At the r²SCAN level, a substitutional niobium impurity at the bismuth site (NbBi) in anti-ThCr2Si2-type La<sub>2</sub>BiO<sub>2</sub> (substitution level 1/5) shows a mean dopant-site bond length (CN = 20) of 3.878 Å and an atomic volume change ΔΩ/Ω<sub>0</sub> of 5.424 %.